First-principles data

Task: estimate the r²SCAN+rVV10 result for one Ru atom adsorbed on the Cu(110) slab with an applied equibiaxial tensile strain of 1.5% (remark: the adatom is metastable, as it's lower once it enters or rearranges the surface).
Answer: energy change on exchange with a top-layer atom -0.234 eV